bare molybdenum(110), H2 adsorbed on a full inhibitor layer of benzaldehyde (bound by benzaldehyde → C7H5O* + ½ H2; 2.0 per nm²), 1.54 nm² cell, gas at 10 Pa by transition-state theory on optB88-vdW//r2SCAN+rVV10 (remark: r2SCAN+rVV10 missed its lab check on layers' densities and losses) => log10 of the equilibrium fractional coverage by the intact molecule, ignoring reactions (250 °C) -8.8
a-SiO2 slab with 4.1 surface OH per nm², MoO2Cl2 adsorbed on a full inhibitor layer of methanesulfonic acid (bound by MeSO3H + OH* → CH3SO3* + H2O; 3.4 per nm²), less one molecule per cell,, 1.45 nm² cell, gas at 10 Pa by transition-state theory on r2SCAN+rVV10 (remark: not checked against measurements; one patch of a glass that a learned potential made; the slab has a lower form; with estimated vibrations) => log10 of the equilibrium fractional coverage by the intact molecule, ignoring reactions (400 °C) -8.0